DFT results

Task: estimate the r2SCAN on HSE06 geometries result for Ta on Hf's site next to Y on Hf's site in monoclinic HfO2 in P21/c (charge +1, spin 1/2, about C1 symmetry, nucleus: Y with 7 O at 2.16 to 2.37 Å, part of the defect, 2.37 Å from the atom with the most spin) (remark: the isotropic part lacks core polarization).
Answer: isotropic hyperfine constant a of yttrium-89 2.65 MHz and A$_{dip}$(⁸⁹Y) (A∥ = A$_{iso}$ + 2A_dip) -0.13 MHz

Task: estimate the DFT-HSE06 result for a substitutional Y impurity at the Ge site (YGe) in alpha-quartz GeO$_{2}$ (charge +2, spin 3/2, about C1 symmetry, nucleus: Y with 7 O at 1.98 to 2.81 Å, part of the defect, 3.3 Å from the atom with the most spin) (remark: a lower, rearranged state exists; a state with opposed spins is lower; the ground state is unsure; the isotropic part lacks core polarization).
Answer: isotropic hyperfine constant a of yttrium-89 3.74 MHz and A$_{dip}$(⁸⁹Y) (A∥ = A$_{iso}$ + 2A_dip) -0.21 MHz

Q: What does PBEsol on HSE06 geometries give for the vacancy–Si complex (VO–SiY) in cubic Y$_{2}$O$_{3}$ in Ia$\bar{3}$ (charge +2, spin 1/2, on the Y site with 6 O at a mean 2.28 Å, about C1 symmetry, nucleus: Y with 5 O at 2.19 to 2.41 Å, 4.08 Å from the atom with the most spin) (remark: hardly checked against measurements for such a metal; the orbital term is left out, and may be large; the isotropic part lacks core polarization)?
A: The isotropic hyperfine constant a of yttrium-89 is -81.0 MHz and the A$_{dip}$(⁸⁹Y) (A∥ = A$_{iso}$ + 2A_dip) is -4.71 MHz.

Task: estimate the r2SCAN on HSE06 geometries result for the H–Y complex (H$_\text{i}$–Y$_\text{Hf}$) in HfSiO$_{4}$ in I4$_{1}$/amd (charge +1, spin 1/2, about C1 symmetry, nucleus: Y with 8 O at 2.14 to 2.63 Å and 1 H at 2.62 Å, part of the defect, 2.63 Å from the atom with the most spin) (remark: the isotropic part lacks core polarization).
Answer: isotropic hyperfine constant a of yttrium-89 2.62 MHz and A$_{dip}$(⁸⁹Y) (A∥ = A$_{iso}$ + 2A_dip) -1.03 MHz